Simulation summary

Cl2(ads) on Si0.5Ge0.5(100)-(2×1)-H, with two H per dimer, one on each atom, coverage 0.82 × 10¹⁴ cm⁻², molecular state
functional: RPBE-D3//r²SCAN+rVV10
remark: not checked against measurements; one random arrangement of the alloy; at best metastable, as a reacted form is lower in r2SCAN+rVV10
adsorption energy (negative if bound): -0.27 eV

RuCp2 adsorbed on hydroxylated monoclinic HfO2(-111), with 2.3 terminal OH, 2.3 bridging OH and 2.3 H2O per nm², coverage 0.76 per nm², intact
functional: RPA@PBEsol//r²SCAN+rVV10
remark: not checked against measurements
adsorption energy (negative if bound): -0.53 eV

SiFI3* on the Si-terminated hexagonal MoSi2(10-11) surface
functional: rev-vdW-DF2
remark: this method missed its lab check
adsorption energy E_ads (negative = bound): -0.69 eV
E_f (vs. HF(g), SiH4(g), HI(g), H2(g)): -3.86 eV

CO adsorbate on Al-terminated RuAl(100) bearing 5.6 I atoms nm⁻², slab cell with a surface area of 1.07 nm²
functional: RPBE//rev-vdW-DF2
remark: the same calculation in rev-vdW-DF2 missed its lab check on clean surfaces; the surface itself rearranges
adsorption energy E_ads (negative = bound): -0.44 eV
ΔE_ads relative to the clean surface (positive = weaker adsorption): 0.15 eV

H2 adsorbate on the Ni/Si-terminated NiSi(111) slab with a pre-existing Si adlayer of 10.4 atoms nm⁻², slab cell with a surface area of 1.16 nm²
functional: optB88-vdW//rev-vdW-DF2
remark: the same calculation in rev-vdW-DF2 missed its lab check on clean surfaces
adsorption energy E_ads (negative = bound): -0.09 eV
ΔE_ads relative to the clean surface (positive = weaker adsorption): -0.01 eV

fluorine adatom on CO-precovered ruthenium (0001) (3.9 × 10¹⁴ CO per cm²), slab cell with a surface area of 1.02 nm²
functional: r²SCAN+rVV10//rev-vdW-DF2
remark: the same calculation in rev-vdW-DF2 missed its lab check on clean surfaces
adsorption energy E_ads (negative = bound): -4.27 eV
ΔE_ads relative to the clean surface (positive = weaker adsorption): -0.05 eV

POF3 adsorbate on Rh(111)
functional: RPBE//rev-vdW-DF2
remark: the same calculation in rev-vdW-DF2 missed its lab check; some starts fell apart, so it may be short-lived
adsorption energy E_ads (negative = bound): 0.48 eV
E_f (vs. H2O(g), PH3(g), HF(g), H2(g)): -0.75 eV

BuOH adsorbed on bare Mo(110), coverage 0.89 per nm², intact
functional: rev-vdW-DF2
remark: the same calculation in r2SCAN+rVV10 missed its lab check
adsorption energy (negative if bound): -1.10 eV